Calculated properties

formula  space group  functional  volume per atom [Å3/atom]
Bi2GaSnTe6  #8  r2SCAN+rVV10  34